Calculated properties

1. dried a-SiO2 with strained, exposed Si atoms and 1.4 free OH groups per nm², surface O atom (bonded to Si, and to Si of the adsorbate; 0.8 Å below the adsorbate-free surface's top heavy atom) beside reacted Si(nPr)Cl3 (split into C3H7Cl2Si (on O) and Cl (on Si)), θ = 0.69 nm⁻²: r²SCAN on r²SCAN+rVV10 geometries (remark: one small patch, and a learned potential made the glass; the surface is metastable, as it has a lower form; other products may be lower) Bader charge of O (ground state) -1.62 e, Bader charge of O (with the core hole, counting its charge) -0.92 e